{"formula": "α-cristobalite SiO₂(101) surface with 4.9 single silanol groups per nm²", "case": "band of the bend of OH bonded to Si (mixed with the Si-O stretch of OH bonded to Si; the higher in wavenumber of 2 such; one mode per cell) at the reacting site before the step O-HfCl3* + MeNH2 → O-HfCl2(NHMe)* + HCl (earlier: HfCl4 binds at O-H and loses Cl as HCl), 1.6 nm² surface cell", "xc": "r2SCAN+rVV10", "relative weight of the specified vibration in the band [%]": 57}